non-crystalline In–Ga–Zn oxide with [In]:[Ga]:[Zn] = 3:2:1, O atom (of a hydroxyl; neighbours In at 2.15 Å (which has 6 O), In at 2.19 Å (5 O), Zn at 2.42 Å (5 O); H at 0.985 Å; 0.98 Å from the defect) at interstitial H (charge +1; as a hydroxyl; nearest metals In at 2.4 Å, In at 2.6 Å, Ga at 2.6 Å, Ga at 2.6 Å and Zn at 2.7 Å)
functional: HSE06 ΔSCF on r²SCAN geometries
remark: a learned potential made the glass; without the cell's charged background, about 0.2 eV higher per unit of positive charge
ΔBE(O 1s) relative to the O mean in the defect-free film: 1.14 eV

w-AlN(0001) capacitor (Al(111) electrodes, shorted, V = 0), film thickness 10 cation planes, face-centered cubic aluminum strained in-plane to match the film, atomically sharp interfaces, single-domain state
functional: TASK on r²SCAN+rVV10 geometries
remark: the same calculation in r2SCAN+rVV10 missed its lab check; an electrode reconstructed; includes any change in the interface's bonding
Φ_n(P away from electrode) − Φ_n(P toward electrode): -0.14 eV

gaseous Ru(CO)4(PH3), name: tetracarbonyl(phosphine)ruthenium
functional: ωB97M-V//ωB97X-D3(BJ)
remark: the ion is at best metastable
C(2p) character of the attached electron's orbital at the anion's equilibrium geometry: 42 %
O(2p) character of the attached electron's orbital at the anion's equilibrium geometry: 22 %
Ru(4d) character of the attached electron's orbital at the anion's equilibrium geometry: 16 %
C(2s) character of the attached electron's orbital at the anion's equilibrium geometry: 8 %
residual weight of the relaxed anion's extra-electron orbital after projecting out the occupied free-atom shells: 5 %
√⟨r²⟩ of the excess-electron orbital at the anion's equilibrium structure: 2.0 Å

β-phase ZrF4(100), reaction Zr(NH2)* + F* + NH3(g) → Zr(NH2)2* + HF(g) at a top Zr atom (originally bonded to 6 F), cell area 1.54 nm²
functional: r²SCAN+rVV10
remark: not checked against measurements; a state may be metastable
energy of reaction for ligand uptake: 0.95 eV